DFT results

| Formula | Symmetry | Method | Result | expt. |
|---|---|---|---|---|
| rhombohedral BiAlO3 | R3c | r2SCAN+rVV10 | crystal density 8.58 g/cc; signed distance to the hull of all other phases (positive above) 30 meV atom⁻¹; cohesive energy 5.31 eV atom⁻¹ | density = 8.201 g/cm³ (perovskite, from unit-cell volume) |
| CuSbSe | Pmn21 | r2SCAN | crystal density 6.84 g/cc; signed distance to the hull of all other phases (positive above) 62 meV atom⁻¹; cohesive energy 3.09 eV atom⁻¹; Fermi-level density of states 0.34 per eV per atom | - |